hybrid DFT (HSE06) run on FeSi5 [I4/mcm], -2% (001) biaxial strain finished: density of states within about 0.4 eV of the Fermi energy = 0.343 states/eV per atom, strain energy Es = 11.41 meV atom⁻¹, half-trace of the in-plane stress tensor (compression negative) = -7.615 GPa
BLYP run on AgSnBi [P-43m] finished: density of states within about 0.4 eV of the Fermi energy = 0.608 states/eV per atom
DFT (r2SCAN) run on CHf3N2 [C2/m], ordered C2/m structure with 50% unlike-atom pairs finished: density of states within about 0.4 eV of the Fermi energy = 0.248 states/eV per atom
hybrid DFT (HSE06) run on MgSn3 [P4/mmm] finished: density of states within about 0.4 eV of the Fermi energy = 0.451 states/eV per atom